DFT results

## TaWCo6 (P-6m2), -3.6% biaxial strain in the (11-20) plane, other dimensions held
MACE-MPA-0 (machine-learned potential) results
energy relative to the unstrained cell: 61.76 meV/atom
mean in-plane stress, positive in tension: -25.39 GPa

## ordered GaTe$_{0.5}$Se$_{0.25}$S$_{0.25}$ (P3m1, No. 156)
PET-OMat-S+D3(BJ) (machine-learned potential) results
formation energy: -0.42 eV/atom

## Ca$_{2}$CoAg (P4/mmm, No. 123)
LDA results
density of states within about 0.2 eV of the Fermi level: 0.971 states/eV per atom
mean Fermi velocity: 2.477 10⁵ m/s
spin polarisation near the Fermi level: -56.91 %
largest spin moment on one atom: 0.755 μB

## TaNbVN3 (P3m1), +2% uniaxial strain along [1-100], other dimensions held
PW91 results
density of states within about 0.2 eV of the Fermi level: 0.121 states/eV per atom